| Crystal | Space group | System | Method | Remark | HSE06 limiting barrier height for carriers from GaAs [eV] |
|---|---|---|---|---|---|
| (113) Ba4Sr4CaCd3Mo4O24 surface | P-1 | against: GaAs | band alignment (HSE06, as a correction to r2SCAN) | about 1.0 eV less on a face of like energy | 0.85 |